compound  symmetry  case  theory  remark  result
reaction Al(CH3)* → Al* + CH3* on Al/Sc-terminated Al3Sc(111) precovered with 9.5 C per nm²  -  A = 1.16 nm²  r2SCAN+rVV10//rev-vdW-DF2  the same calculation in rev-vdW-DF2 missed its lab check on clean surfaces' barriers; the surface itself rearranges; the layer rearranges into a higher form than its reference, and a lower one may exist; the layer has a lower arrangement that the search missed; the barrier may be far too high, as the path may not begin at the reactant's lowest pose; may include a further rebuilding of the surface; the top lies below the separated reactants or products  barrier height from the adsorbed reactant to the transition state 0.77 eV
hydrogenated amorphous carbon (a-C:H) with 36% H (modelled as C96H54)  -  one NH3 molecule, at one cell's bottleneck, in a ring of 27 C atoms, centred 1.45 Å from the nearest atom of the undisturbed glass, closest contact H to H 1.68 Å, at the transition state  r2SCAN+rVV10  the glass is a bond-switching model; for the intact gas, which may also react with the glass  net charge of the molecule from Bader analysis 0.01 e; r$_{max}$ (longest bond in the molecule) 1.015 Å; maximum host-atom displacement 0.97 Å; glass-network distortion energy ΔE$_{dist}$ 0.83 eV
amorphous Si3N4  -  reaction Si-N + HCl → Si-Cl + H-N of one molecule with one Si-N bond, at one 1.8 Å bond picked as typical, with the attacked Si bonded to 4 N, and the leaving N to 3 Si at angles of 100° and 135° to the bond, in the product  r2SCAN+rVV10  a learned potential made the glass; other bonds change too; the molecule splits at another bond first  partial charge of the attacked silicon from Bader analysis 3.02 e; Bader charge of the leaving nitrogen -1.97 e; Bader effective charge of the Cl atom originating from the molecule -0.79 e; Bader charge on the transferred H atom 0.44 e
reaction Mo(CH2CHCH2)Cp(CO)2* → Mo(CH2CHCH)Cp(CO)2* + H* on Mo(110)  -  -  harmonic transition-state theory on optB88-vdW//rev-vdW-DF2  the same calculation in rev-vdW-DF2 missed its lab check on barriers; it probably has a faster way to split  log10(k$_f$/s⁻¹) at 200 °C 6.9; log10(k$_f$/s⁻¹) at 300 °C 8.1; log10(k$_f$/s⁻¹) at 400 °C 9.0; common logarithm of the rate constant of the back reaction in s⁻¹ per site, at 300 °C and unit coverages -2.7; log10 of the reaction probability per incident gas molecule at 300 °C 0.0
lone copper adatom at an A step on Cu(111) whose edge has nickel in every second site  -  -  transition-state theory on r2SCAN+rVV10  this method missed its lab check on barriers; the added element's arrangement is assumed; the prefactor is assumed, and may be tenfold off  rate constant k(25 °C) per path for descent of the step by the exchange mechanism 22000 s⁻¹; rate constant k(100 °C) per path for descent of the step by the exchange mechanism 880000 s⁻¹; rate constant k(250 °C) per path for descent of the step by the exchange mechanism 5.8e+07 s⁻¹; rate constant k(400 °C) per path for descent of the step by the exchange mechanism 5.9e+08 s⁻¹
monoclinic HfO2  P21/c  interstitial H next to interstitial H, in its lowest form at each charge  HSE06 hybrid DFT  the pair may not be bound; not checked against measurements  (0/2+) level relative to the valence band maximum 3.46 eV; pressure derivative of the (+2/0) level position above the valence-band maximum 4 meV/GPa; d(E$_C$ − E$_T$)/dp, +2/0 level -4 meV/GPa
cubic GaAs  -  nitrogen on the arsenic site, 0 charge state, T$_d$ symmetry  r2SCAN meta-GGA  -  ⟨d(N–Ga)⟩ (defect N, 4 neighbors, 64-site cell, 1 k-point) 2.084 Å; total spin magnetic moment 0 μB
gas-phase dissociative ionization e⁻ + AlEtCl → AlEt + Cl⁺ + 2 e⁻  -  -  CCSD(T)//ωB97X-D3(BJ)  not checked against measurements  0 K thermochemical threshold energy 16.51 eV